Computed values

| crystal | symmetry | functional | remark | excess enthalpy over a mechanical mixture of Cm Cd₂HgSe₂Te and Cm Cd₂HgSe₂S [meV/atom] |
|---|---|---|---|---|
| Cd₄Hg₂Se₄TeS | No. 8 | revTPSS | doubtful: it includes the strain energy of another functional's geometry | 3.052 |